When C9H12N2O6 (P1) is calculated with r2SCAN+rVV10, the ΔH_f is -0.49 eV/atom. When Ba4SnF10 (I4/m) is calculated with r2SCAN meta-GGA, the ΔH_f is -3.79 eV/atom. When La6AuZn (I4/mmm) is calculated with r2SCAN meta-GGA, the ΔH_f is -0.31 eV/atom. We ran r2SCAN meta-GGA on tetragonal Mo5Sb4 (I4/m) and found that its ΔH_f is 0.06 eV/atom. We ran r2SCAN meta-GGA on monoclinic CaCuGa (C2/m) and found that its ΔH_f is -0.36 eV/atom. We ran r2SCAN meta-GGA on tetragonal Ca2YAl (P4mm) and found that its ΔH_f is -0.14 eV/atom. We ran r2SCAN+rVV10 on orthorhombic Cs3AtO4 (Imm2) and found that its ΔH_f is -1.22 eV/atom. When Zr2CSe MAX phase (P6_3/mmc) is calculated with r2SCAN meta-GGA, the ΔH_f is -1.39 eV/atom. When Sr3WN4 (Pbca) is calculated with r2SCAN meta-GGA, the ΔH_f is -1.18 eV/atom. We ran r2SCAN meta-GGA on monoclinic barium gadolinium fluoride (C2/c) and found that its ΔH_f is -4.33 eV/atom. When cubic YPt4Au (F-43m) is calculated with r2SCAN meta-GGA, the ΔH_f is -0.78 eV/atom. When BaSrRhGe (R3m) is calculated with r2SCAN+rVV10, the ΔH_f is -0.55 eV/atom. We ran r2SCAN+rVV10 on orthorhombic acetonitrile (Cmc2_1) and found that its ΔH_f is -0.01 eV/atom. We ran r2SCAN+U on tetragonal Ba2SmUO6 (I4/m) and found that its ΔH_f is -3.55 eV/atom. We ran r2SCAN+rVV10 on monoclinic RbErP2Se7 (C2) and found that its ΔH_f is -0.82 eV/atom. When monoclinic BaPt2Sb2 (C2/m) is calculated with r2SCAN+rVV10, the ΔH_f is -0.85 eV/atom. When monoclinic MgCo2Cl6 (C2/m) is calculated with r2SCAN+U+rVV10, the ΔH_f is -1.35 eV/atom. When tetragonal Li2Sc2Au2InAl (P-4m2) is calculated with r2SCAN meta-GGA, the ΔH_f is -0.70 eV/atom. When hexagonal Nb4AuInC2 (P-6m2) is calculated with r2SCAN meta-GGA, the ΔH_f is -0.51 eV/atom. When monoclinic K2PrNdSe4 (P2/m) is calculated with r2SCAN+rVV10, the ΔH_f is -2.03 eV/atom. We ran r2SCAN meta-GGA on PtGe2 (P21/c) and found that its ΔH_f is -0.32 eV/atom. When orthorhombic CsCuZrS3 (Cmcm) is calculated with r2SCAN meta-GGA, the ΔH_f is -1.50 eV/atom. When CaLaNiCu (Amm2) is calculated with r2SCAN meta-GGA, the ΔH_f is -0.16 eV/atom. We ran r2SCAN meta-GGA on orthorhombic BaMgPdGa2 (Imm2) and found that its ΔH_f is -0.54 eV/atom. We ran r2SCAN meta-GGA on tetragonal Hf3Ru2Ir (P4/mmm) and found that its ΔH_f is -0.89 eV/atom. We ran r2SCAN+rVV10 on K2MgGeTe4 (I-42m) and found that its ΔH_f is -0.85 eV/atom. We ran r2SCAN meta-GGA on tetragonal zinc aluminum selenide (I-42m) and found that its ΔH_f is -0.98 eV/atom. When tetragonal MnZn2Ga (I4/mmm) is calculated with r2SCAN meta-GGA, the ΔH_f is -0.09 eV/atom. We ran r2SCAN meta-GGA on orthorhombic LaRhSi (Pnma) and found that its ΔH_f is -0.98 eV/atom. We ran r2SCAN meta-GGA on trigonal CaMgIr2Ga2 (P-3m1) and found that its ΔH_f is -0.59 eV/atom. We ran r2SCAN meta-GGA on monoclinic Y6P5F (C2/m) and found that its ΔH_f is -2.02 eV/atom. When trigonal Y2AgAu3 (P-3m1) is calculated with r2SCAN meta-GGA, the ΔH_f is -0.73 eV/atom.